DFT results

[DFT-PBEsol] (010) BaZnP surface (#12), 12.5 Å thick film: E_surf = 0.73 J/m2
[HISS] (110) NaO2Cl surface (#15), 12.9 Å thick film (remark: doubtful: it includes the strain energy of another functional's geometry): E_surf = 0.12 J/m2
[DFT-PBEsol] (110) Ir2CuZn surface (#99), 7.7 Å thick film: E_surf = 2.44 J/m2
[DFT-PBEsol] (11-20) Ba2AuO2Br surface (#166), 6.4 Å thick film: E_surf = 0.51 J/m2